First-principles data

When In2CuMnS4 in Amm2 is calculated with PBEsol, the density of states within about 0.4 eV of the Fermi level is 0.357 states/eV per atom, the spin polarisation near the Fermi level is -68.63 %, the largest spin moment on one atom is 3.790 μB and the energy relative to the I-42m order is 5.246 meV/atom.
When TaMoSSe₃ in P-3m1 (under 8 GPa) is calculated with vdW-DF2, the density of states within about 0.4 eV of the Fermi level is 0.376 states/eV per atom.
When Nb₃HfSi₂Sn₂ in P-6m2 is calculated with OFR2, the density of states within about 0.4 eV of the Fermi level is 0.492 states/eV per atom.
When LaCrO₄ (lanthanum chromate(V)) in I4₁/a is calculated with BEEF-vdW, the density of states within about 0.4 eV of the Fermi level is 0.374 states/eV per atom, the spin polarisation near the Fermi level is 98.24 % and the largest spin moment on one atom is 0.921 μB.
When PI5 in P4/nmm (at 8 GPa) is calculated with r²SCAN+D4 (remark: doubtful), the density of states within about 0.4 eV of the Fermi level is 0.489 states/eV per atom.
We ran r²SCAN on Sc₆Ru₃Rh₂ in Immm and found that its density of states within about 0.4 eV of the Fermi level is 0.546 states/eV per atom.
In the lab, unstrained CrPt (CuAuI type, P4/mmm) shows an ordered moment of 2.24 μB (for Cr, 300 K, atomically ordered). When CrPt in P4/mmm (-1% strain applied along the [001] axis) is calculated with PBEsol, the density of states within about 0.4 eV of the Fermi level is 0.963 states/eV per atom, the largest spin moment on one atom is 1.779 μB, the energy relative to the unstrained cell is 1.727 meV/atom and the uniaxial stress, positive in tension is -3.553 GPa.
We ran LDA on Mn2CP2O2 in C2/m and found that its density of states within about 0.4 eV of the Fermi level is 0.449 states/eV per atom and its largest spin moment on one atom is 3.115 μB.
When Y₆IrTeSe in P-62c is calculated with r²SCAN, the density of states within about 0.4 eV of the Fermi level is 0.920 states/eV per atom.
When CrGeAl₂ in I4/mmm (under 15 GPa) is calculated with BEEF-vdW, the density of states within about 0.4 eV of the Fermi level is 0.576 states/eV per atom and the largest spin moment on one atom is 1.607 μB.
We ran r²SCAN on TiMoCo₆ in P4/mmm (ordering with P4/mmm symmetry, 67% of pairs unlike) and found that its density of states within about 0.4 eV of the Fermi level is 0.844 states/eV per atom and its energy relative to the Fm-3m order is -4.502 meV/atom.
When WCoGe in Pnma is calculated with LAK, the density of states within about 0.4 eV of the Fermi level is 0.617 states/eV per atom.
When LaCu₃O₄ in Pm-3n (under 4 GPa) is calculated with r²SCAN+D3(BJ)-ATM, the density of states within about 0.4 eV of the Fermi level is 0.395 states/eV per atom.
When Hf₂S₂TeSe in Imm2 (fixed Re₂S₂TeSe cell) is calculated with r²SCAN, the density of states within about 0.4 eV of the Fermi level is 0.188 states/eV per atom.
We ran r²SCAN on Y4GeBiSe2 in Imma (-3% biaxial strain in the (001) plane) and found that its density of states within about 0.4 eV of the Fermi level is 0.259 states/eV per atom, its energy relative to the unstrained cell is 29.70 meV/atom and its mean in-plane stress, positive in tension is -6.411 GPa.
When CrInTe₄ in P2/m is calculated with r²SCAN, the density of states within about 0.4 eV of the Fermi level is 0.425 states/eV per atom and the largest spin moment on one atom is 2.773 μB.
When Sb₃Te₄ in P6₃/m (fixed Sb₃Se₄ cell) is calculated with r²SCAN+SOC, the density of states within about 0.4 eV of the Fermi level is 0.446 states/eV per atom.
When Ag₂Sb₂MnSe₆ in C2/m (fixed Ag₂Sb₂MnS₆ cell) is calculated with LDA, the density of states within about 0.4 eV of the Fermi level is 0.380 states/eV per atom, the spin polarisation near the Fermi level is 31.13 % and the largest spin moment on one atom is 3.450 μB.
We ran rVV10 on Ti₄Se₆TeS in P1 (fixed Mo₄Se₆TeS cell) and found that its density of states within about 0.4 eV of the Fermi level is 0.380 states/eV per atom.
We ran OFR2 on TiCo₆Ge₆ in P6/mmm (-0.75% strain applied along the [0001] axis) and found that its density of states within about 0.4 eV of the Fermi level is 0.698 states/eV per atom.
We ran r²SCAN on CoRh₆Pt in P4/mmm and found that its density of states within about 0.4 eV of the Fermi level is 1.279 states/eV per atom and its largest spin moment on one atom is 2.197 μB.
We ran BEEF-vdW on ZrTa₂Fe₃ in P4/mmm (NSP calculation) and found that its density of states within about 0.4 eV of the Fermi level is 1.150 states/eV per atom and its energy relative to the ferromagnetic start is 90.52 meV per Fe atom.
When U2Co3Si in P63/mmc (+3.6% biaxial strain in the (0001) plane) is calculated with PBEsol+SOC, the density of states within about 0.4 eV of the Fermi level is 1.691 states/eV per atom, the largest spin moment on one atom is 0.466 μB and the largest orbital moment on one atom, in size is 0.324 μB.
We ran PBEsol on Cs2PbCrCl6 in Fm-3m (no spin) and found that its density of states within about 0.4 eV of the Fermi level is 0.872 states/eV per atom and its energy relative to the ferromagnetic start is 1969 meV per Cr atom.
When HfSnSe₂Te₂ in P3m1 is calculated with rev-vdW-DF2, the density of states within about 0.4 eV of the Fermi level is 0.344 states/eV per atom.
When LaMnNP in P4/nmm (alternating spin-up and spin-down (110) planes) is calculated with HSE06, the density of states within about 0.4 eV of the Fermi level is 0.278 states/eV per atom, the largest spin moment on one atom is 3.531 μB and the energy relative to the ferromagnetic start is 6.66 meV per Mn atom.
When Mn₅Si₃ in P6₃/mcm ((0001) biaxial strain, ε = -0.5%) is calculated with r²SCAN (remark: doubtful: the average over energy may be far from the value at the Fermi level itself, and can even change the other way), the density of states within about 0.4 eV of the Fermi level is 0.934 states/eV per atom.
We ran r²SCAN+D3(BJ) on ordered ZrSe₁.₅Te₀.₅ in P-6m2 and found that its density of states within about 0.4 eV of the Fermi level is 0.401 states/eV per atom.
We ran BEEF-vdW on V5Rh6Ni in Immm (-3% uniaxial strain along [100]) and found that its density of states within about 0.4 eV of the Fermi level is 1.039 states/eV per atom.
When NbHfPt₂S₈ in C2/m is calculated with HSE12, the density of states within about 0.4 eV of the Fermi level is 0.164 states/eV per atom.
When PuTl₃ in Pm-3m (+4.5% biaxial strain in (111), no Poisson relaxation) is calculated with r²SCAN, the density of states within about 0.4 eV of the Fermi level is 1.285 states/eV per atom and the largest spin moment on one atom is 5.575 μB.
When InSb (indium antimonide) in Cmcm ((010) biaxial strain, ε = +0.5%) is calculated with r²SCAN, the density of states within about 0.4 eV of the Fermi level is 0.381 states/eV per atom, the energy relative to the unstrained cell is 0.407 meV/atom and the mean in-plane stress, positive in tension is 0.351 GPa.